{"formula": "Fe3CoB2", "sg": "Fmm2", "xc": "HSEsol", "calculated electronic band gap [eV]": 0.00}
{"formula": "YPtAs (yttrium platinum arsenide)", "sg": "#187", "xc": "HSE06 hybrid DFT", "calculated electronic band gap [eV]": 0.00}
{"formula": "ZnCdO2 (zinc cadmium oxide)", "sg": "#123", "case": "+3.6% uniaxial strain along [001]", "xc": "HSE06 hybrid DFT", "remark": "doubtful", "calculated electronic band gap [eV]": 0.81}
{"formula": "La6Zn4AlGa intermetallic", "sg": "#139", "xc": "optB86b-vdW", "calculated electronic band gap [eV]": 0.00}
{"formula": "ZrSrSi2O7", "sg": "#5", "case": "+2% biaxial strain in the (001) plane", "xc": "rev-vdW-DF2", "calculated electronic band gap [eV]": 4.52}
{"formula": "Al3P2Sb", "sg": "#115", "xc": "HSE06 hybrid DFT", "calculated electronic band gap [eV]": 1.23}
{"formula": "Ni2CuIn intermetallic", "sg": "#119", "xc": "HSE06 hybrid DFT", "calculated electronic band gap [eV]": 0.00}
{"formula": "B3 ZnO", "case": "+1.2% uniaxial strain along [001]", "xc": "PBEsol0", "calculated electronic band gap [eV]": 3.05, "experiment": "unstrained ZnO (zinc blende, F-43m): band gap 3.27 eV"}
{"formula": "Ni2CuAl intermetallic", "sg": "#139", "case": "+1% biaxial strain in the (001) plane", "xc": "r2SCAN meta-GGA", "calculated electronic band gap [eV]": 0.00}
{"formula": "SnGeSi6", "sg": "#6", "case": "+1.5% shear strain between [100] and [001]", "xc": "LC-ωPBE", "calculated electronic band gap [eV]": 4.67}
{"formula": "Al4GaP2As3", "sg": "#119", "xc": "rev-vdW-DF2", "calculated electronic band gap [eV]": 1.48}
{"formula": "ZrTiAl2", "sg": "P4/mmm", "xc": "HSE06 hybrid DFT", "calculated electronic band gap [eV]": 0.00}
{"formula": "AgBaNaGeSe4", "sg": "#82", "xc": "optB88-vdW", "calculated electronic band gap [eV]": 0.99}
{"formula": "AgAsSe", "sg": "#164", "xc": "DFT-LDA", "calculated electronic band gap [eV]": 0.00}
{"formula": "Au3Cu intermetallic", "sg": "#139", "case": "+1.2% biaxial strain in the (100) plane", "xc": "r2SCAN+D4", "calculated electronic band gap [eV]": 0.00, "experiment": "unstrained Au3Cu (ordered L1_2, Pm-3m): band gap 0 eV (metallic, no gap)"}
{"formula": "half-Heusler IrNbGe", "case": "+3% uniaxial strain along [111]", "xc": "r2SCAN meta-GGA", "calculated electronic band gap [eV]": 0.76}